Calculated properties

DFT (r2SCAN) gives an O atom (bonded to 1 Ga and 2 Zn; to 2 Ga and 1 Zn without the defect; 3.58 Å from the defect) at an O vacancy holding one H (charge -1; as H on metal; the missing O was bonded to 2 Ga and 1 Zn; nearest metals Ga at 1.7 Å, Ga at 1.8 Å, Zn at 3.1 Å, Zn at 3.3 Å and In at 3.4 Å) in low-density amorphous InGaZnO<sub>4</sub> (5.24 g/cm³) (remark: such values missed their lab check; a learned potential made the glass; metals trap two of the electrons, and in HSE06 such forms are almost never as stable as charge +1) a C_Q(¹⁷O) of 4.90 MHz and an asymmetry parameter of the nuclear quadrupole interaction of 0.60.